Calculated properties

crystal, symmetry, method, Ni–Ge nearest-neighbor distance [angstrom], Zr–Ge nearest-neighbor distance [angstrom]
ZrNi2Ge2, I4/mmm, r2SCAN, 2.31, 2.97